Compound, Symmetry, Case, Method, Remark, Result
alpha-quartz silicon dioxide, -, "Sn–N complex (SnSi–NO), charge state -1, C1 symmetry", PBEsol at r2SCAN's lattice, -, nitrogen–silicon bond distance in the defect center 1.652 Å
bare β-Si3N4(0001), -, "surface N atom (bonded to 2 Si, and to S of the adsorbate; 0.2 Å below the adsorbate-free surface's top heavy atom) beside reacted EtSH (split into C2H5S (on N and Si) and H (on Si)), coverage 0.67 per nm²", r2SCAN+rVV10, "the surface is metastable, as it has a lower form; other products may be lower", interatomic distance between bonded N and Si atoms 1.77 Å; r(N_surf–S_ads) 1.69 Å
diamond cubic Si, Fd-3m, "Ge on Si's site next to interstitial N, charge +1, Cs symmetry", r2SCAN, -, length of the shortest N–Si bond at the defect center in a supercell of 64 lattice sites with single-k-point sampling 1.696 Å; net integrated spin magnetization 0 μ_B